At the rev-vdW-DF2 level, SiH4 adsorbed on Ru/Si-terminated CsCl-type RuSi(110) precovered with 2.1 tmm per nm² (0.97 nm² cell, tmm: trimethylenemethane) (remark: it may split as it lands) shows a shortest Si–Ru bond length between adsorbate and surface of 2.42 angstrom, a shortest H–Ru bond length between adsorbate and surface of 1.68 angstrom and a d_max(Si-H) within the adsorbate of 1.86 angstrom.

According to rev-vdW-DF2, SiH₃SiH₂ adsorbed on Ru(0001) with an Cl precoverage of 5.9 nm⁻² (slab area 1.02 × 10⁻¹⁴ cm² per cell) (remark: an adsorbate has partly split) has a shortest Si–Ru bond length between adsorbate and surface of 2.33 angstrom, a shortest H–Ru bond length between adsorbate and surface of 1.68 angstrom, a d_max(Si-H) within the adsorbate of 1.85 angstrom and an internal Si-Si bond length of the adsorbate of 2.80 angstrom.